Calculated properties

vacancy-compensated N-doped tetragonal HfO2 (P42/nmc), with N on 6.25% of anion sites and vacancies on 3.12% of O sites, stress-free, Hf32O58N4 cell | DFT-PBEsol (remark: the same calculation in r2SCAN+rVV10 missed its lab check; the tetragonal cell is distorted, and is tetragonal only on average) | energy above the polar orthorhombic phase (Pca2_1) 15.4 meV per formula unit